Simulation summary

## Zn(OH)2 (P212121)
r2SCAN meta-GGA results
magnetic moment: 0.00 μB per atom

## Tl2SiF6 (P-3m1)
r2SCAN meta-GGA results
shear modulus: 9 GPa
Young's modulus: 25 GPa

## TiSiS (P4/nmm)
r²SCAN+rVV10 results
magnetic moment: 0.00 μB per atom

## Al2Mg25O28 (R-3m)
r2SCAN meta-GGA results
volume: 9.3 Å³ per atom

## Al3SbTe3 (Cm)
r²SCAN+rVV10 results
magnetic moment: 0.00 μB per atom

## Sc2MgTe4 (Pnma)
r²SCAN+rVV10 results
formation energy: -1.28 eV per atom

## GaZnSrBaPO3 (P4/nmm), (001)-oriented surface
HSE06, as a correction to r²SCAN+rVV10 results
ionisation energy by HSE06: 2.19 eV
electron affinity by HSE06 at the most stable face: 0.39 eV

## GaNa2F5 (Cmcm)
r2SCAN meta-GGA results
electronic permittivity by r2SCAN: 1.81

## Mo2AgNa3O8 (R-3m)
HSE06 hybrid DFT results
calculated band gap: 4.27 eV

## Cu2Pd2Er5 (I4/mmm), H interstitial (H_i)
r2SCAN meta-GGA results
remark: in a cell of 18 atoms
binding energy of one added H atom: 1.09 eV
volume that one added H atom takes up: -0.5 Å³

## Pd5MgTe (P4/mmm)
GGA-PBEsol results
formation energy: -0.46 eV per atom

## Ru2Ba3O9 (R-3c)
r2SCAN meta-GGA results
bulk modulus: 79 GPa

## Al6In6SbAs11 (P2221)
r²SCAN+rVV10 results
formation energy: -0.45 eV per atom

## PtCo2TlO6 (Cmcm), (001)-oriented surface
r2SCAN meta-GGA results
work function: 4.81 eV

## Ta3B2 (P4/mbm), (211)-oriented surface
r2SCAN meta-GGA results
surface energy: 3.44 J/m²

## GaZnLuO4 (P21/c)
HSE06 hybrid DFT results
calculated least direct gap: 4.10 eV
density: 7.41 g/cm³
energy above competing phases: 24 meV/atom

## MgCu3Li3Te4 (R3m)
r²SCAN+rVV10 results
magnetic moment: 0.00 μB per atom

## Rb17Na6InAl8F48 (Immm)
r2SCAN meta-GGA results
depth of the self-trapped hole's level: 3.53 eV
hole self-trapping energy: 1.75 eV

## Bi2InNaCs2 (Ibam)
r²SCAN+rVV10 results
calculated band gap: 0.65 eV

## GeTa2O6 (Cc)
r2SCAN meta-GGA results
calculated band gap: 2.71 eV

## Ti8Na2Cs3O18 (Pm)
r2SCAN meta-GGA results
remark: the magnetic order is undecided
magnetic moment: 0.03 μB per atom

## Os3GdNaSi3 (P4/nmm)
r2SCAN meta-GGA results
bulk modulus: 97 GPa

## Sc3AsS3 (Pm-3m)
r2SCAN meta-GGA results
density: 3.50 g/cm³
energy above competing phases: 143 meV/atom
cohesive energy: 5.28 eV/atom

## Sc7In2B10Bi (P3m1)
r2SCAN meta-GGA results
density: 5.26 g/cm³
energy above competing phases: 97 meV/atom
cohesive energy: 5.59 eV/atom
states at Fermi level: 0.45 per eV per atom